Computed values

## rhombohedral InAl₄P₅ (space group R3m), (112̄0) facet, 5.9 Å film
DFT (PBEsol) results
VBM depth below vacuum: 5.56 eV